{"formula": "MnHfF6", "sg": "R-3", "xc": "HISS", "electron band mass [m0]": 0.62}
{"formula": "Rb6Cl2IBr3", "sg": "C2", "xc": "DD-RSH-CAM", "computed energy band gap [eV]": 7.3}